Computed values

With r2SCAN, we obtain for SrRuIr2Ga4 (R-3m) a states at Fermi level with spin-orbit coupling of 0.38 per eV per atom.